DFT results

Compound; Symmetry; Case; Functional; Remark; Result
alpha-quartz SiO2; P3221; C on Si's site next to interstitial O, charge -1, spin 1/2, about C1 symmetry, nucleus: O with 1 C at 1.32 Å and 1 Si at 1.84 Å, part of the defect, 2.17 Å from the atom with the most spin; r²SCAN on HSE06 geometries; this charge is never the stable one; "¹⁷O quadrupolar coupling constant CQ -9.73 MHz; integrated spin magnetization in the atom's Voronoi volume 0.166 electrons"
alpha-Al2O3; R-3c; Ge on Al's site next to a vacancy of Al, charge 0, spin 1, about C1 symmetry, nucleus: O with 3 Al at 1.87 to 1.94 Å, with the most spin, mean of 2 alike; r²SCAN on HSE06 geometries; the ground state is unsure; "¹⁷O quadrupolar coupling constant CQ -11.4 MHz; integrated spin magnetization in the atom's Voronoi volume 0.706 electrons"
m-HfO2; -; (C_{O} + F_{O}) complex, charge +2, spin 1/2, on the O site with 3 Hf at a mean 2.08 Å and the O site with 3 Hf at a mean 2.08 Å, about C1 symmetry, nucleus: O with 3 Hf at 2.05 to 2.13 Å, 2.77 Å from the atom with the most spin; DD-PBE0 on HSE06 geometries; the sign means little, as η is near 1; ¹⁷O quadrupolar coupling constant CQ 0.71 MHz